{"formula": "glassy Nb2O5", "case": "reaction Nb-O + CH3OH → Nb-OCH3 + H-O of one molecule with one Nb-O bond, at the TS for cleavage of one typical Nb–O bond (length 2.05 Å, Nb–O–Nb angle 110°, Nb center bound to 7 O, departing O to 2 Nb)", "xc": "r²SCAN+rVV10", "remark": "a learned potential made the glass; other bonds change too; the attacked bond doesn't fully break", "imaginary wavenumber ν̃‡ with the spectator glass atoms fixed [cm⁻¹]": 1016, "internuclear distance r between the attacked niobium and the leaving oxygen [Å]": 2.09, "Nb–O distance (attacked atom to the molecule's O) [Å]": 2.57, "distance between the O of the molecule and the transferred H [Å]": 1.26, "r(leaving O···transferred H) [Å]": 1.21}